Computed values

[DD-r2SCAN] A-type lanthanum(III) oxide, oxygen-yttrium pair (O_i–Y_La), charge-state-specific ground-state geometry (remark: not checked against measurements): relaxation volume ΔV_rel of the +2 charge state, Fermi energy at the valence band edge = 15.0 Å³, relaxation volume ΔV_rel of the +2 charge state, Fermi energy at the conduction band edge = 16.0 Å³, formation energy shift per percent of tensile biaxial (001) strain, q = +2, at EF = EV = -106 meV/%, dE_f/dε for uniaxial stress ∥ [100] (ε > 0 in tension, q = +2, EF = E_VBM, min. over orientations) = -42 meV/%, max ∂E_form/∂ε for [100] uniaxial stress, tension positive, maximum taken over orientations, charge state q = +2, εF = VBM = -10 meV/%
[HSE06] alpha-aluminium oxide, magnesium-hafnium pair (Mg_Al–Hf_Al), charge-state-specific ground-state geometry (remark: not checked against measurements): Ω_rel at q = 0 = 14.2 Å³, strain derivative of the formation energy in charge state 0 under tensile biaxial strain in the (001) plane = -379 meV/%, strain sensitivity of the defect formation energy under [100] uniaxial tensile stress, signed minimum over orientations (q = 0) = -142 meV/%, strain sensitivity of the defect formation energy under [100] uniaxial tensile stress, signed maximum over orientations (q = 0) = -125 meV/%
[DD-r2SCAN] cubic boron arsenide (F-43m), titanium-for-boron substitution, charge-state-specific ground-state geometry (remark: not checked against measurements): relaxation volume ΔV_rel of the +1 charge state, Fermi energy at the valence band edge = 14.6 Å³, relaxation volume ΔV_rel of the +1 charge state, Fermi energy at the conduction band edge = 13.6 Å³, formation energy shift per percent of tensile biaxial (001) strain, q = +1, at EF = EV = -204 meV/%, dE_f/dε for uniaxial stress ∥ [110] (ε > 0 in tension, q = +1, EF = E_VBM, min. over orientations) = -174 meV/%, max ∂E_form/∂ε for [110] uniaxial stress, tension positive, maximum taken over orientations, charge state q = +1, εF = VBM = -26 meV/%
[HSE06] monoclinic zirconium oxide, cobalt interstitial, in the energetically most favorable arrangement on its migration route (remark: a rival form or path lies close; not checked against measurements): relaxation volume ΔV_rel of the +3 charge state, Fermi energy at the valence band edge = 8.0 Å³, relaxation volume ΔV_rel of the +3 charge state, Fermi energy at the conduction band edge = 6.3 Å³
[DD-r2SCAN] bixbyite indium sesquioxide, hydrogen-zinc pair (H_i–Zn_In), charge-state-specific ground-state geometry (remark: not checked against measurements): relaxation volume ΔV_rel of the +1 charge state, Fermi energy at the valence band edge = 0.6 Å³, relaxation volume ΔV_rel of the +1 charge state, Fermi energy at the conduction band edge = 6.3 Å³
[DD-r2SCAN] 4H-SiC (P63mc), Sc on Si's site next to vanadium (V, which isn't a vacancy) on Si's site, in its lowest form at each charge (remark: not checked against measurements): relaxation volume ΔV_rel of the -1 charge state, Fermi energy at the valence band edge = 13.7 Å³, relaxation volume ΔV_rel of the -1 charge state, Fermi energy at the conduction band edge = 13.2 Å³, formation energy shift per percent of tensile biaxial (001) strain, q = -1, at EF = EV = -383 meV/%, dE_f/dε for uniaxial stress ∥ [100] (ε > 0 in tension, q = -1, EF = E_VBM, min. over orientations) = -173 meV/%, max ∂E_form/∂ε for [100] uniaxial stress, tension positive, maximum taken over orientations, charge state q = -1, εF = VBM = -122 meV/%
[DD-r2SCAN] tetragonal germanium oxide, platinum-for-germanium substitution, charge-state-specific ground-state geometry (remark: not checked against measurements): relaxation volume ΔV_rel of the +1 charge state, Fermi energy at the valence band edge = 4.3 Å³, relaxation volume ΔV_rel of the +1 charge state, Fermi energy at the conduction band edge = 12.7 Å³
[r2SCAN] CoSi2 (Fm-3m), added Pd atom, having taken the site of one Co, which it pushed off: defect relaxation volume (192-site supercell) = 11.4 Å³, nearest defect atom–Si distance = 2.46 Å, Bader charge of the Pd defect atom = -1.40 e
[r2SCAN] tetragonal rutile stannic oxide, iridium-for-tin substitution, charge-state-specific ground-state geometry (remark: not checked against measurements): relaxation volume ΔV_rel of the +2 charge state, Fermi energy at the valence band edge = -4.8 Å³, relaxation volume ΔV_rel of the +2 charge state, Fermi energy at the conduction band edge = 12.4 Å³
[r2SCAN] orthorhombic nickel monosilicide (Pnma), phosphorus hopping between interstitial positions, equilibrium site P in place of an ejected Si, saddle of highest energy on the (001) in-plane path, P with 4 nearest Ni and 2 nearest Si, host Ni moved off lattice sites (remark: rough, from a coarse k-mesh): trace of the relaxation volume tensor = 20.6 Å³
[r2SCAN] wurtzite gallium(III) nitride (P63mc), hydrogen-indium pair (H_i–In_Ga), charge-state-specific ground-state geometry (remark: not checked against measurements): relaxation volume ΔV_rel of the -1 charge state, Fermi energy at the valence band edge = 11.2 Å³, relaxation volume ΔV_rel of the -1 charge state, Fermi energy at the conduction band edge = 5.5 Å³, formation energy shift per percent of tensile biaxial (001) strain, q = -1, at EF = EV = -152 meV/%, dE_f/dε for uniaxial stress ∥ [100] (ε > 0 in tension, q = -1, EF = E_VBM, min. over orientations) = -54 meV/%, max ∂E_form/∂ε for [100] uniaxial stress, tension positive, maximum taken over orientations, charge state q = -1, εF = VBM = -45 meV/%
[r2SCAN] orthorhombic Hf-Al compound HfAl (Cmcm), vacancy-nitrogen pair (V_Al–N_i), in a hole beside the vacant site: defect relaxation volume (192-site supercell) = -2.2 Å³, nearest defect atom–Al distance = 2.08 Å, distance from the N defect atom to the center of the vacant site = 2.09 Å
[r2SCAN] B3 aluminum arsenide, vacancy-hafnium pair (V_Al–Hf_Al), in the energetically most favorable arrangement on its migration route (remark: not checked against measurements): relaxation volume ΔV_rel of the -2 charge state, Fermi energy at the valence band edge = -7.5 Å³, relaxation volume ΔV_rel of the -2 charge state, Fermi energy at the conduction band edge = -1.2 Å³
[DD-r2SCAN] diamond cubic silicon, gallium–vacancy pair (V_Si–Ga_Si), charge-state-specific ground-state geometry (remark: the spin is unsure): relaxation volume ΔV_rel of the -1 charge state, Fermi energy at the valence band edge = -7.6 Å³, relaxation volume ΔV_rel of the -1 charge state, Fermi energy at the conduction band edge = -4.9 Å³, formation energy shift per percent of tensile biaxial (001) strain, q = -1, at EF = EV = 59 meV/%, dE_f/dε for uniaxial stress ∥ [110] (ε > 0 in tension, q = -1, EF = E_VBM, min. over orientations) = 6 meV/%, max ∂E_form/∂ε for [110] uniaxial stress, tension positive, maximum taken over orientations, charge state q = -1, εF = VBM = 50 meV/%
[r2SCAN] diamond-cubic Ge (Fd-3m), C on Ge's site next to N on Ge's site, in its lowest form at each charge: Ω_rel at q = 0 = -35.7 Å³, strain derivative of the formation energy in charge state 0 under tensile biaxial strain in the (001) plane = 208 meV/%, strain sensitivity of the defect formation energy under [110] uniaxial tensile stress, signed minimum over orientations (q = 0) = 21 meV/%, strain sensitivity of the defect formation energy under [110] uniaxial tensile stress, signed maximum over orientations (q = 0) = 183 meV/%
[DD-r2SCAN] cubic dicopper oxide (Pn-3m), chlorine-chlorine pair (Cl_O–Cl_O), charge-state-specific ground-state geometry (remark: not checked against measurements): relaxation volume ΔV_rel of the -1 charge state, Fermi energy at the valence band edge = -7.2 Å³, relaxation volume ΔV_rel of the -1 charge state, Fermi energy at the conduction band edge = -10.5 Å³
[HSE06] rhombohedral perovskite lanthanum aluminum oxide, vacancy-fluorine pair (V_O–F_O), in the energetically most favorable arrangement on its migration route (remark: rough, as the host's stress is far from linear; a rival form or path lies close; the pair may not be bound; not checked against measurements): relaxation volume ΔV_rel of the +1 charge state, Fermi energy at the valence band edge = -0.1 Å³, relaxation volume ΔV_rel of the +1 charge state, Fermi energy at the conduction band edge = -1.6 Å³
[r2SCAN] CaF2 (Fm-3m), interstitial Ni, in the lowest form on its migration path (remark: not checked against measurements): Ω_rel at q = 0 = 22.8 Å³
[r2SCAN] tetragonal zirconium orthosilicate (I41/amd), phosphorus-lanthanum pair (P_Si–La_Zr), charge-state-specific ground-state geometry (remark: not checked against measurements): relaxation volume ΔV_rel of the -2 charge state, Fermi energy at the valence band edge = 22.8 Å³, relaxation volume ΔV_rel of the -2 charge state, Fermi energy at the conduction band edge = 14.0 Å³, formation energy shift per percent of tensile biaxial (001) strain, q = -2, at EF = EV = -327 meV/%, dE_f/dε for uniaxial stress ∥ [100] (ε > 0 in tension, q = -2, EF = E_VBM, min. over orientations) = -156 meV/%, max ∂E_form/∂ε for [100] uniaxial stress, tension positive, maximum taken over orientations, charge state q = -2, εF = VBM = -156 meV/%
[r2SCAN] beta-gallia, titanium-lithium pair (Ti_Ga–Li_Ga), charge-state-specific ground-state geometry (remark: not checked against measurements): Ω_rel at q = 0 = 2.7 Å³
[HSE06] tetragonal hafnium orthosilicate (I41/amd), vacancy-phosphorus pair (V_Hf–P_Si), charge-state-specific ground-state geometry (remark: not checked against measurements): relaxation volume ΔV_rel of the -1 charge state, Fermi energy at the valence band edge = 4.6 Å³, relaxation volume ΔV_rel of the -1 charge state, Fermi energy at the conduction band edge = 0.6 Å³, formation energy shift per percent of tensile biaxial (001) strain, q = -1, at EF = EV = -80 meV/%, dE_f/dε for uniaxial stress ∥ [100] (ε > 0 in tension, q = -1, EF = E_VBM, min. over orientations) = -101 meV/%, max ∂E_form/∂ε for [100] uniaxial stress, tension positive, maximum taken over orientations, charge state q = -1, εF = VBM = 25 meV/%
[r2SCAN] orthorhombic rhodium silicide (Pnma), helium interstitial, lowest-energy site, He coordinated by 4 Si and 5 Rh (remark: rough, from a coarse k-mesh): trace of the relaxation volume tensor = 5.7 Å³
[r2SCAN] zinc-blende indium(III) phosphide (F-43m), scandium-for-indium substitution, charge-state-specific ground-state geometry: Ω_rel at q = 0 = 1.1 Å³, strain derivative of the formation energy in charge state 0 under tensile biaxial strain in the (001) plane = -4 meV/%, strain coefficient of the formation energy for uniaxial stress along [110], tension positive, charge state q = 0 = -2 meV/%
[r2SCAN] monoclinic hafnium dioxide (P21/c), tin-niobium pair (Sn_Hf–Nb_Hf), charge-state-specific ground-state geometry (remark: not checked against measurements): Ω_rel at q = 0 = -0.2 Å³